With a mean-field microkinetic model on r2SCAN+rVV10//rev-vdW-DF2 (worse than guessing on published processes), we obtain for the thermal Co(EtCp)2/CH$_3$OH process depositing Co on Co(0001) (doses: 10 Pa for 2 s then 100 Pa for 10 s, with 5 s purges) (remark: this model missed its lab check; the model has no sink for the precursor's carbon, so any that stays limits growth; saturation is unsure, as dense layers rebuild the surface; no growth of Co, with solid C favoured; that may be false, as this functional puts deposition too far uphill) a net Co growth per cycle at 100 °C of 0.00 atoms/nm², a net Co growth per cycle at 200 °C of 0.00 atoms/nm², a net Co growth per cycle at 300 °C of 0.00 atoms/nm² and a net Co growth per cycle at 400 °C of 0.00 atoms/nm².